Relaxed structures from a DFT study of Hf(NH2)F adsorbed on Hf/N-terminated HfN(100)

They can include metastable forms and reference structures, such as a clean host or a free molecule. Learned potentials proposed many of the starting structures, and made any amorphous part.

A slab (FH2Hf41N41), relaxed in rev-vdW-DF2 with the first 40 atoms held:
85
Lattice="10.1277 0 0 0 10.1277 0 0 0 25" pbc="T T F"
N 0.01 0 6
Hf 5.074 0 6
N 3.048 1.013 6
Hf 8.112 1.013 6
Hf 1.023 2.026 6
N 6.087 2.026 6
Hf 4.061 3.038 6
N 9.125 3.038 6
N 2.035 4.051 6
Hf 7.099 4.051 6
Hf 0.01 5.064 6
N 5.074 5.064 6
Hf 3.048 6.077 6
N 8.112 6.077 6
N 1.023 7.089 6
Hf 6.087 7.089 6
N 4.061 8.102 6
Hf 9.125 8.102 6
Hf 2.035 9.115 6
N 7.099 9.115 6
Hf 0.01 0 8.265
N 5.074 0 8.265
Hf 3.048 1.013 8.265
N 8.112 1.013 8.265
N 1.023 2.026 8.265
Hf 6.087 2.026 8.265
N 4.061 3.038 8.265
Hf 9.125 3.038 8.265
Hf 2.035 4.051 8.265
N 7.099 4.051 8.265
N 0.01 5.064 8.265
Hf 5.074 5.064 8.265
N 3.048 6.077 8.265
Hf 8.112 6.077 8.265
Hf 1.023 7.089 8.265
N 6.087 7.089 8.265
Hf 4.061 8.102 8.265
N 9.125 8.102 8.265
N 2.035 9.115 8.265
Hf 7.099 9.115 8.265
Hf 8.113 1.012 10.516
Hf 1.03 2.035 10.519
Hf 4.056 3.06 10.525
Hf 7.087 4.057 10.525
Hf 0.037 5.075 10.528
N 1.023 7.088 10.548
Hf 6.063 7.084 10.522
Hf 9.145 8.093 10.528
Hf 2.039 9.088 10.531
Hf 5.067 10.118 10.519
N 0.013 0.003 10.556
N 3.048 1.012 10.562
N 6.083 2.022 10.554
N 9.126 3.044 10.558
N 2.039 4.051 10.561
N 5.075 5.066 10.554
Hf 3.045 6.078 10.626
N 8.113 6.077 10.551
N 4.059 8.101 10.561
N 7.102 9.108 10.558
Hf 0.009 0.011 12.702
Hf 3.05 1.013 12.706
Hf 6.089 2.013 12.699
Hf 9.108 3.033 12.705
Hf 8.114 6.077 12.691
Hf 7.116 9.119 12.704
N 8.113 1.012 12.841
N 4.072 3.014 12.806
Hf 2.003 3.992 12.797
N 7.12 4.039 12.842
Hf 5.143 5.027 12.788
N 10.112 5.052 12.811
N 3.057 6.072 12.823
Hf 0.969 7.118 12.828
N 6.112 7.098 12.8
N 9.103 8.113 12.839
Hf 4.091 8.162 12.797
N 2.027 9.142 12.818
N 5.084 0.011 12.855
N 1.015 2.014 12.854
Hf 3.087 6.057 14.871
F 4.928 5.139 15.039
N 1.172 7.008 15.167
H 0.402 6.465 15.574
H 1.139 7.946 15.582

A slab (FH2Hf41N41), relaxed in rev-vdW-DF2 with the first 40 atoms held:
85
Lattice="10.1277 0 0 0 10.1277 0 0 0 25" pbc="T T F"
N 0.01 0 6
Hf 5.074 0 6
N 3.048 1.013 6
Hf 8.112 1.013 6
Hf 1.023 2.026 6
N 6.087 2.026 6
Hf 4.061 3.038 6
N 9.125 3.038 6
N 2.035 4.051 6
Hf 7.099 4.051 6
Hf 0.01 5.064 6
N 5.074 5.064 6
Hf 3.048 6.077 6
N 8.112 6.077 6
N 1.023 7.089 6
Hf 6.087 7.089 6
N 4.061 8.102 6
Hf 9.125 8.102 6
Hf 2.035 9.115 6
N 7.099 9.115 6
Hf 0.01 0 8.265
N 5.074 0 8.265
Hf 3.048 1.013 8.265
N 8.112 1.013 8.265
N 1.023 2.026 8.265
Hf 6.087 2.026 8.265
N 4.061 3.038 8.265
Hf 9.125 3.038 8.265
Hf 2.035 4.051 8.265
N 7.099 4.051 8.265
N 0.01 5.064 8.265
Hf 5.074 5.064 8.265
N 3.048 6.077 8.265
Hf 8.112 6.077 8.265
Hf 1.023 7.089 8.265
N 6.087 7.089 8.265
Hf 4.061 8.102 8.265
N 9.125 8.102 8.265
N 2.035 9.115 8.265
Hf 7.099 9.115 8.265
Hf 8.121 0.984 10.529
Hf 1.02 2.011 10.519
Hf 4.065 3.041 10.523
Hf 7.108 4.061 10.524
Hf 0.003 5.075 10.519
Hf 3.046 6.076 10.52
Hf 6.118 7.096 10.528
Hf 2.018 9.115 10.516
N 7.094 9.115 10.545
Hf 5.096 10.121 10.52
N 3.056 1.008 10.556
N 6.096 2.026 10.554
N 9.127 3.031 10.563
N 2.032 4.046 10.553
N 5.08 5.071 10.559
N 8.118 6.077 10.575
N 1.015 7.094 10.568
N 4.066 8.102 10.553
Hf 9.117 8.106 10.627
N 0.007 10.125 10.575
Hf 3.066 1.021 12.701
Hf 6.085 2.036 12.698
Hf 9.133 3.03 12.708
Hf 2.046 4.04 12.701
Hf 5.067 5.057 12.709
Hf 1.075 7.061 12.749
Hf 4.063 8.102 12.691
Hf 0.058 0.026 12.817
N 5.058 0.009 12.818
N 8.108 1.036 12.812
N 4.069 3.036 12.849
N 0.031 5.024 12.798
Hf 8.114 6.023 12.819
N 6.067 7.077 12.809
N 9.119 8.104 12.823
N 2.08 9.123 12.794
Hf 7.07 9.132 12.832
N 1.037 2.028 12.855
N 7.104 4.039 12.857
N 3.062 6.071 12.852
Hf 9.152 8.086 14.984
N 7.227 9.051 15.117
H 6.496 8.491 15.575
H 7.242 9.973 15.572
F 0.141 7.527 16.466

A slab (FH2Hf41N41), relaxed in rev-vdW-DF2 with the first 40 atoms held:
85
Lattice="10.1277 0 0 0 10.1277 0 0 0 25" pbc="T T F"
N 0.01 0 6
Hf 5.074 0 6
N 3.048 1.013 6
Hf 8.112 1.013 6
Hf 1.023 2.026 6
N 6.087 2.026 6
Hf 4.061 3.038 6
N 9.125 3.038 6
N 2.035 4.051 6
Hf 7.099 4.051 6
Hf 0.01 5.064 6
N 5.074 5.064 6
Hf 3.048 6.077 6
N 8.112 6.077 6
N 1.023 7.089 6
Hf 6.087 7.089 6
N 4.061 8.102 6
Hf 9.125 8.102 6
Hf 2.035 9.115 6
N 7.099 9.115 6
Hf 0.01 0 8.265
N 5.074 0 8.265
Hf 3.048 1.013 8.265
N 8.112 1.013 8.265
N 1.023 2.026 8.265
Hf 6.087 2.026 8.265
N 4.061 3.038 8.265
Hf 9.125 3.038 8.265
Hf 2.035 4.051 8.265
N 7.099 4.051 8.265
N 0.01 5.064 8.265
Hf 5.074 5.064 8.265
N 3.048 6.077 8.265
Hf 8.112 6.077 8.265
Hf 1.023 7.089 8.265
N 6.087 7.089 8.265
Hf 4.061 8.102 8.265
N 9.125 8.102 8.265
N 2.035 9.115 8.265
Hf 7.099 9.115 8.265
Hf 5.075 0.018 10.516
Hf 8.098 1.016 10.518
Hf 1.034 2.032 10.519
Hf 7.071 4.042 10.528
Hf 0.019 5.056 10.524
N 5.074 5.07 10.545
Hf 3.054 6.045 10.528
Hf 6.08 7.068 10.519
Hf 9.127 8.098 10.524
Hf 2.034 9.117 10.52
N 0.006 0.004 10.553
N 3.053 1.02 10.568
N 6.084 2.028 10.575
Hf 4.065 3.046 10.627
N 9.118 3.037 10.563
N 2.036 4.045 10.575
N 8.112 6.067 10.554
N 1.03 7.083 10.557
N 4.061 8.097 10.553
N 7.094 9.107 10.556
Hf 3.02 0.962 12.749
Hf 9.116 3.03 12.709
Hf 8.124 6.078 12.698
Hf 1.016 7.096 12.709
Hf 4.061 8.1 12.691
Hf 7.107 9.097 12.701
Hf 10.126 10.117 12.701
N 0.982 2.005 12.797
Hf 6.112 1.978 12.817
N 4.063 3.045 12.821
Hf 1.981 4.049 12.819
N 7.123 4.056 12.812
Hf 5.091 5.093 12.831
N 3.036 6.097 12.809
N 6.095 7.105 12.816
N 5.082 10.083 12.794
N 8.115 0.999 12.856
N 10.125 5.059 12.857
N 9.123 8.094 12.851
N 2.03 9.102 12.853
Hf 4.043 3.008 14.98
N 5.007 4.935 15.116
H 5.927 4.92 15.574
H 4.443 5.664 15.572
F 3.472 1.875 16.446

A slab (FH2Hf41N41), relaxed in rev-vdW-DF2 with the first 40 atoms held:
85
Lattice="10.1277 0 0 0 10.1277 0 0 0 25" pbc="T T F"
N 0.01 0 6
Hf 5.074 0 6
N 3.048 1.013 6
Hf 8.112 1.013 6
Hf 1.023 2.026 6
N 6.087 2.026 6
Hf 4.061 3.038 6
N 9.125 3.038 6
N 2.035 4.051 6
Hf 7.099 4.051 6
Hf 0.01 5.064 6
N 5.074 5.064 6
Hf 3.048 6.077 6
N 8.112 6.077 6
N 1.023 7.089 6
Hf 6.087 7.089 6
N 4.061 8.102 6
Hf 9.125 8.102 6
Hf 2.035 9.115 6
N 7.099 9.115 6
Hf 0.01 0 8.265
N 5.074 0 8.265
Hf 3.048 1.013 8.265
N 8.112 1.013 8.265
N 1.023 2.026 8.265
Hf 6.087 2.026 8.265
N 4.061 3.038 8.265
Hf 9.125 3.038 8.265
Hf 2.035 4.051 8.265
N 7.099 4.051 8.265
N 0.01 5.064 8.265
Hf 5.074 5.064 8.265
N 3.048 6.077 8.265
Hf 8.112 6.077 8.265
Hf 1.023 7.089 8.265
N 6.087 7.089 8.265
Hf 4.061 8.102 8.265
N 9.125 8.102 8.265
N 2.035 9.115 8.265
Hf 7.099 9.115 8.265
Hf 8.085 1.002 10.528
Hf 1.035 2.02 10.525
Hf 4.066 3.016 10.525
Hf 7.092 4.041 10.519
Hf 0.01 5.065 10.517
Hf 3.055 6.087 10.519
Hf 6.083 7.116 10.53
Hf 9.104 8.112 10.528
Hf 2.059 9.12 10.523
N 7.1 9.117 10.548
N 0.009 0 10.551
N 3.047 1.011 10.554
N 6.083 2.025 10.562
N 9.124 3.032 10.558
N 2.039 4.054 10.553
N 5.074 5.065 10.562
N 8.108 6.074 10.556
N 1.02 7.096 10.558
N 4.064 8.103 10.561
Hf 5.077 10.126 10.626
Hf 0.009 0 12.691
Hf 9.142 3.044 12.705
Hf 2.033 4.064 12.699
Hf 5.072 5.063 12.706
Hf 8.113 6.065 12.702
Hf 1.006 7.085 12.704
N 5.065 0.004 12.823
Hf 2.98 1.049 12.789
N 8.138 1.025 12.812
N 1.002 2.037 12.841
Hf 6.12 2.084 12.797
N 4.05 3.063 12.805
N 0.009 5.065 12.842
N 6.096 7.061 12.817
Hf 4.031 8.042 12.797
N 9.146 8.091 12.839
N 2.01 9.106 12.8
Hf 7.152 9.087 12.828
N 7.107 4.062 12.854
N 3.038 6.066 12.855
Hf 5.035 0.018 14.87
F 3.193 0.937 15.039
N 6.949 9.193 15.166
H 6.978 8.253 15.579
H 7.718 9.735 15.579
